DFT results

[r²SCAN] amorphous 3:1:2 indium-gallium-zinc oxide, Zn atom (neighbours O at 1.96, 1.96, 1.98 and 2.08 Å; nearest metal In at 2.88 Å; 2.36 Å from the defect) at interstitial H (charge +1; as a hydroxyl; nearest metals Zn at 2.3 Å, Zn at 2.4 Å, In at 2.6 Å, In at 2.6 Å and In at 2.8 Å) (remark: not checked against measurements; a learned potential made the glass; without the cell's charged background, about 0.2 eV higher per unit of positive charge; with the core hole its sign may differ): initial-state Zn 1s binding energy relative to the average for zinc in the defect-free film = -0.20 eV, initial-state ΔBE(Zn 1s) vs. the same atom without the defect = -0.46 eV
[r2SCAN+rVV10//rev-vdW-DF2] reaction Pt(CH3)3(Cp)* → Pt(CH3)2(Cp)* + CH3* on Si-terminated PtSi(011) (axes b < a < c) (remark: the same calculation in rev-vdW-DF2 missed its lab check): reaction barrier measured from the adsorbed reactant = 0.42 eV, transition-state level on the energy profile, with the gas-phase reactant as zero = -0.64 eV
[LAK] ThCr2Si2-type Pd2SrSb2, r2SCAN-optimized geometry: areal ballistic conductance for transport normal to the (001) plane = 0.565 ×10¹⁵ S/m², areal ballistic conductance for transport normal to the (100) plane = 0.441 ×10¹⁵ S/m², areal ballistic conductance for transport normal to the (110) plane = 0.433 ×10¹⁵ S/m², areal ballistic conductance for transport normal to the (101) plane = 0.465 ×10¹⁵ S/m², areal ballistic conductance for transport normal to the (111) plane = 0.447 ×10¹⁵ S/m²
[B3LYP-D4/C-PCM with no outer waters] aqueous [Zr(C2O4)(OH)2(H2O)3] complex, pentagonal bipyramidal, singlet, ligand bound by 2 carboxyl O; ligand, in any protonation state: oxalate: bond length r(O-H) at the H bearing the most positive charge = 0.971 Å, zero point energy EZP = 326.0 kJ mol⁻¹, CN(Zr) = 7
[r2SCAN+rVV10] ZrO2:Ge in the polar orthorhombic phase at 6.25% cation substitution, the dopants filling adjacent (010) cation planes in turn, unclamped Zr30Ge2O64 supercell, homogeneous polarization inversion that interconverts the polar and nonpolar layers: average displacement of the anions with respect to the cations = 0.456 Å, effective charge per anion over the polarisation reversal path = -1.95 e
[dielectric-dependent r2SCAN hybrid on r2SCAN geometries] AlSb (aluminum antimonide) (space group F-43m, No. 216), Shockley partial of 90° character, Burgers vector 1/6⟨112⟩, line along ⟨110⟩, glide plane (111), core structure: glide set, with the double-period reconstruction, dipole array with cores 21 Å apart (remark: the same calculation in HSE06 missed its lab check): HOMO position above bulk Ev, both cores considered, bulk bandgap 1.92 eV = 0.33 eV, lowest empty electronic level of the two cores, referenced to the bulk Ev (Eg,bulk = 1.92 eV) = 1.22 eV
[rev-vdW-DF2] CH2NCH adsorbed on Al/Co-terminated CoAl(110): shortest C–Co bond length between adsorbate and surface = 1.85 Å, shortest C–Al bond length between adsorbate and surface = 2.39 Å, shortest N–Co bond length between adsorbate and surface = 1.95 Å, shortest N–Al bond length between adsorbate and surface = 1.99 Å, maximum C–H bond distance in the adsorbate = 1.11 Å, maximum C–N bond distance in the adsorbate = 1.41 Å
[r2SCAN + dilute-defect thermodynamics with r2SCAN vibrations] PtAl (space group P213), Pt on Al's site (remark: not checked against measurements): lg cd at thermal equilibrium, 400 °C, stoichiometric material, cd per lattice site = -11.3, log10 of the equilibrium defect concentration per lattice site at 400 °C with 0.2 at.% excess Al = -24.7, log10 of the equilibrium defect concentration per lattice site at 400 °C with 0.2 at.% excess Pt = -2.7
[r2SCAN+rVV10 on r2SCAN geometries] excess Li atom in non-crystalline Zr2Al2O7, net charge 0, mean of per-cell minimum-energy sites (remark: not checked against measurements; a learned potential made the glass; charge or spin leaves the guest in some cells): formation energy in the Li-rich limit (bulk Li reference) = -0.91 eV, solution energy referenced to the isolated Li atom = -2.53 eV
[PBEsol on HSE06 geometries] a-Al2O3/a-In3GaZn2O8 stack, model's 7 O atoms bonded to two In and two Zn in the amorphous In3GaZn2O8 in a stack (remark: atoms' shifts narrowly missed their lab check; one small model of the interface): mean initial-state ΔBE(O 1s) relative to the a-In3GaZn2O8 interior average = 0.11 eV, lower end of the range of initial-state O 1s binding energy shifts from the average line inside the amorphous In3GaZn2O8 = -0.11 eV, highest O 1s core-level BE shift excluding final-state effects, referenced to the mean line inside the amorphous In3GaZn2O8 = 0.47 eV
[vdW-DF2] NbCl5 adsorbed on the bare (110) facet of W, intact molecule, surface coverage 0.88 nm^-2 (remark: the same calculation in r2SCAN+rVV10 missed its lab check; at best metastable, as a reacted form is lower in r2SCAN+rVV10): E_ads (negative for stable adsorption) = -2.89 eV
[rev-vdW-DF2//r2SCAN+rVV10] atomic O adsorbed on α-quartz SiO2(0001) with 9.7 F per nm², coverage 0.70 per nm² (remark: not checked against measurements; a bond of the surface opens): E_ads (negative for stable adsorption) = -1.43 eV, adsorption energy referenced to half a gas-phase O2 molecule = 1.65 eV
[HSE] β-silicon nitride (space group P63/m, No. 176), substitutional selenium impurity at the nitrogen site, at the N site with 3 Si neighbors (average distance 1.74 Å), spin moment 1 μB in the -2 charge state and 0 μB in the -3 charge state (remark: it has rearranged away from the named sites; one charge is never the lowest (negative U)): mass-weighted displacement ΔQ between charge states -2 and -3 = 7.07 amu^½ Å, largest atomic displacement between the -2 and -3 charge states = 0.59 Å
[r2SCAN+rVV10] Si(110), with one H on each top Si atom, etch step (*Si)(*SiH)2SiH + HF(g) + H2O(g) → (*SiH)2SiHF + *SiH + H2O(g) (HF breaking the Si-Si back bond, with H2O as the proton's relay), 1.25 nm² cell (remark: the saddle covers only part of the step): Si-F distance at the transition state (a bond that the reaction forms) = 1.68 Å, O-H distance at the transition state (a bond that the reaction forms) = 1.02 Å, Si-H distance at the transition state (a bond that the reaction forms) = 2.78 Å, fluorine–hydrogen separation in the transition state for the bond that breaks = 1.41 Å, oxygen–hydrogen separation in the transition state for the bond that breaks = 0.99 Å, TS bond distance of the Si–Si bond cleaved in the reaction = 3.87 Å
[PBEsol on r2SCAN+rVV10 geometries] perovskite-phase SrTiO3 with Zr occupying 1 of the Ti sites in 4 formula units, (111) film biaxially strained by 0%, P1 structure, pseudo-cubic cell with a ≤ b ≤ c (remark: not checked against measurements; for one orientation of the dopants): a-axis Born effective charge averaged over the Ti atoms = 6.65 e, mean Ti BEC along b = 6.66 e, mean cc component of the Born effective charge tensor of Ti = 6.27 e, a-axis Born effective charge averaged over the O atoms = -3.04 e, mean O BEC along b = -3.04 e, mean cc component of the Born effective charge tensor of O = -2.98 e
[HSE06 + Boltzmann transport with a constant mean free path] AlLa3 (space group Pm-3m, No. 221), r2SCAN-optimized geometry (remark: the same calculation in r2SCAN missed its lab check; the lattice has imaginary phonons at 295 K in one or more functionals): ordinary Hall coefficient R0 in the weak-field limit at 295 K (negative for electron-like carriers) = -0.299 ×10⁻¹⁰ m³/C
[r2SCAN+rVV10] AlF3/α-AlF3(01-12) with one AlF3 unit added, ligand transfer F* + SiBr4 → Br* + SiFBr3, which hands Br to the added Al atom (originally bonded to 5 F), 1.92 nm² supercell (remark: not checked against measurements; the product has a lower form): energy of reaction between the separated reactants and the separated products = 0.23 eV, desorption energy of the product molecule = 0.69 eV
[HSE] ZnInGaO4 (indium gallium zinc oxide) (space group R3m, No. 160), substitutional bismuth impurity at the gallium site, Δμi = 0 for all elements, relative to the elemental phases (remark: not checked against measurements): formation energy with the Fermi level at midgap = 3.97 eV, favored charge state for the Fermi level at the gap center = 1 e, E_f(q = +2, EF = E_VBM) = 1.24 eV, E_f(q = +1, EF = E_VBM) = 2.45 eV, E_f(q = 0, EF = E_VBM) = 4.00 eV
[RPBE//rev-vdW-DF2] reaction AlCpCl* → Al(Cp)* + Cl* on Al/Ni-terminated NiAl(110): reaction barrier measured from the adsorbed reactant = 0.10 eV
[r²SCAN] 4H-silicon carbide (space group P63mc, No. 186), complex formed by a substitutional arsenic impurity at the silicon site and a missing carbon atom, 4H host, defect charge -1, C site (C–Si 4 × 1.89 Å) and Si site (Si–C 4 × 1.89–1.90 Å) (remark: such values missed their lab check; the frozen core may make Si's shifts 10 to 20% too large): defect-induced change in the 2p binding energy of one silicon atom 2.0 Å from the center of the defect (initial-state model, relative to the perfect crystal) = -0.26 eV, initial-state EB(defective) − EB(pristine) for Si 2p, averaged over 2 atoms 2.3 Å from the defect center = -0.84 eV, defect-induced change in the 2p binding energy of one silicon atom 3.0 Å from the center of the defect (initial-state model, relative to the perfect crystal) = -0.47 eV, initial-state ΔEB(Si 2p), defective minus perfect crystal, for a single atom 3.2 Å from the defect centre (lower signed value of 2 site types there) = -0.43 eV, mean Si 2p BE shift vs. defect-free bulk in the initial-state approximation (2 atoms 3.2 Å from the defect centre, higher-valued of 2 groups at this distance) = -0.28 eV, defect-induced change in the 2p binding energy of one silicon atom 3.9 Å from the center of the defect (initial-state model, relative to the perfect crystal) = -0.48 eV
[LDA] tetragonal (P42/nmc) Hf0.5Zr0.5O2 with uncompensated vacancies on 1.56% of the O sites, clamped to the polar phase's (001) plane at -2% biaxial strain, in its own lowest orientation, one quasi-random Hf16Zr16O63 cell (remark: not checked against measurements): smallest of the three pseudocubic lattice parameters = 4.897 Å, bpc (apc ≤ bpc ≤ cpc) = 5.093 Å, longest pseudocubic lattice constant = 5.120 Å
[harmonic transition-state theory on rev-vdW-DF2] reaction Ru(cymene)(chd)* + O* → Ru(cyclo[C(C(CH3)2)CHCHC(CH3)CHCH])(chd)* + OH* on Ru(0001), chd: 1,3-cyclohexadiene, cymene: p-cymene (remark: this method missed its lab check on barriers): log₁₀(k1/s⁻¹), forward step, per site with θ = 1 for each adsorbed reactant, T = 200 °C = -0.7, log₁₀(k1/s⁻¹), forward step, per site with θ = 1 for each adsorbed reactant, T = 300 °C = 1.7, log₁₀(k1/s⁻¹), forward step, per site with θ = 1 for each adsorbed reactant, T = 400 °C = 3.4
[PBE0-D3(BJ)/SMD//B3LYP-D4] aqueous cleavage of the Si-C bond of Si(OH)3-C2H5 (a cluster model of a low-k film, as made or after a plasma) by water, 3 further explicit waters, in pure water, dissociative path (remark: this method missed its lab check): Gibbs free energy of the reactant complex relative to the separated reactants at 25 °C = 10.7 kJ mol⁻¹, Gibbs energy of the first transition state relative to the separated reactants (Si-C breaks and 3 H transfers, 25 °C) = 192.6 kJ/mol, free energy of the bond-cleaved intermediate (no replacement group bound) with respect to the isolated reactants at 25 °C = 114.4 kJ mol⁻¹, Gibbs free energy change from the separated reactants to the product complex at 25 °C = -73.3 kJ mol⁻¹
[LDA] wurtzite AlN co-doped with Ca (4.17% of cation sites) and Zr (4.17% of cation sites), zero pressure, one Al44Ca2Zr2N48 SQS (remark: not checked against measurements): unit-cell edge length a = 3.139 Å, cell parameter c = 4.972 Å